Crystal; Space group; System; Theory; Remark; Result; measured
trigonal In1 Sc1 Se3; #156; -; PBE+D3(BJ); -; conduction-band effective mass 0.66 m₀; -
tetragonal Bi1 Rb1; #123; -; DFT (PBEsol); -; cell volume per atom 35.3 Å³/atom; -
tetragonal O5 Ta1 V1; #107; -; DFT (PBE); -; enthalpy of formation -2.44 eV/atom; -
hexagonal SiO₂ (silica); #180; +3% biaxial strain in (101̄0), no Poisson relaxation; HSE06@PBE; -; computed bandgap 7.00 eV; unstrained SiO2 (quartz, P3121): band gap = 9.0 eV (approximate)
WMo3Se8; Pmm2; -1.2% biaxial strain in the (010) plane; rev-vdW-DF2; -; "distance from molybdenum to the furthest atom in its first coordination sphere 2.534 Å; strain component in the direction normal to (010) 0.574 %"; -
orthorhombic Pb₂ScNbO₆ (lead scandium niobate); #38; -; DFT (PBE); doubtful: it includes the strain energy of another functional's geometry; enthalpy of formation -2.29 eV/atom; -
trigonal Hf1 S4 Zr1; #164; -; PBE+D3(BJ); -; "lowest zone-center optical phonon frequency (negative if imaginary) 29.60 1/cm; average electronic part of the relative permittivity 9.588; zero-frequency electronic refractive index (directional average) 3.096"; -
D022 tantalum trialuminide; -; -; DFT (PBEsol); -; "density of states within about 0.2 eV of the Fermi energy 0.159 states/eV per atom; average electron speed at the Fermi level 3.482 10⁵ m/s; isotropically averaged Drude plasma energy 1.964 eV; intraband plasma frequency ω_p (E ∥ ab) 1.918 eV; Drude plasma energy ħω_p along the c axis 2.053 eV; directionally averaged resistivity–mean free path product 49.82 10⁻¹⁶ Ω m²"; -
rhombohedral Mg1 O2 Zn1; #166; +2% strain applied along the [0001] axis; r2SCAN meta-GGA; without LO-TO splitting; highest optical phonon frequency at Γ 629 1/cm; -
tetragonal Hf1 N5 Nb2 Ta2; #139; I4mm chemical order, 0% hetero-pairs; DFT (PBEsol); -; cell volume per atom 10.7 Å³/atom; -
hexagonal Au6 B1 Si2; #189; -; PET-OMat-S (machine-learned potential); -; cell volume per atom 17.3 Å³/atom; -
rhombohedral F4 In1 Na1; #166; -; PET-MAD-S 1.6 (machine-learned potential); -; cell volume per atom 12.7 Å³/atom; -
orthorhombic Ge3 Y1; #63; -2% biaxial strain parallel to (001); PET-MAD-S 1.6 (machine-learned potential); -; "strain energy per atom 8.276 meV per atom; average of the two in-plane principal stresses (tension taken as positive) -3.333 GPa"; -
cubic Cd1 In4 O8 Zn1; #216; -; MS2; doubtful: it includes the strain energy of another functional's geometry; enthalpy of formation -1.51 eV/atom; -
tetragonal Cr1 N2 Nb1; #123; +1.6% strain applied along the [001] axis; DFT (PBEsol); -; "density of states within about 0.2 eV of the Fermi energy 0.462 states/eV per atom; average electron speed at the Fermi level 5.895 10⁵ m/s; spin polarisation near the Fermi level 5.83 %; maximum site-projected spin moment 2.165 μ_B; strain energy per atom 4.856 meV per atom; uniaxial stress (tension positive) 9.503 GPa"; -
chalcopyrite zinc silicon arsenide; -; -1% biaxial strain parallel to (100); mBJ; -; m_h* (harmonic average over directions) 0.238 m₀; -